First-principles data

r2SCAN run on Ho2Al [Pnma], (100) surface, ending in Ho over Ho and Al finished: azimuthally averaged tensile surface stress = 1.0 N/m
r2SCAN run on S4SbSc5(011) slab [#71], a half layer of Sc termination above S, Sc, S and Sc finished: azimuthally averaged tensile surface stress = -0.5 N/m
r2SCAN run on orthorhombic SnTi3(010) slab, Ti termination above Sn finished: azimuthally averaged tensile surface stress = 1.0 N/m
r2SCAN run on zinc cobalt palladium oxide (ZnCoPdO4) [#74], (101) surface plane, a half layer of Co termination above Zn finished: azimuthally averaged tensile surface stress = -1.7 N/m
r2SCAN run on AgCu2PS4(001) slab [#121], a half layer of Cu termination above 2 S finished: azimuthally averaged tensile surface stress = 0.0 N/m
r2SCAN+rVV10 run on AgGaSeTe(010) slab [#9], AgTe termination above GaSe finished: azimuthally averaged tensile surface stress = 0.8 N/m
r2SCAN run on Cu2As [P4/nmm], (100) surface, ending in Cu2As over Cu2As finished: azimuthally averaged tensile surface stress = 0.6 N/m
r2SCAN run on magnesium phosphide (Mg3P2) [#206], (111) surface plane, 3 Mg termination above 3 Mg and 3 Mg finished: azimuthally averaged tensile surface stress = -0.1 N/m
r2SCAN run on CsCl-type AgLa(111) slab, a half layer of Ag termination above La finished: azimuthally averaged tensile surface stress = 1.2 N/m
r2SCAN run on vanadium dihydride (VH2) [#139], (100) surface plane, VH2 termination above VH2 finished: azimuthally averaged tensile surface stress = 0.1 N/m
r2SCAN run on intermetallic Y2Al(101) slab [#62], Al termination above Y and 2 Y finished: azimuthally averaged tensile surface stress = 0.7 N/m
r2SCAN run on B1 potassium hydride(100) slab, KH termination above KH finished: azimuthally averaged tensile surface stress = 0.3 N/m